First-principles data

Task: estimate the DFT (PBEsol) result for a rhodium atom occupying a gallium lattice site (Rh_{Ga}) in hexagonal gallium nitride (charge +2) (remark: from a small supercell, whose images affect the defect strongly).
Answer: distance from Rh to N (the 3 nearest N) 1.92 Å, stretching force constant between Rh and N (the 3 nearest N) 10.8 eV/Å², distance from Rh to N (the 4th nearest N) 1.95 Å and stretching force constant between Rh and N (the 4th nearest N) 10.0 eV/Å²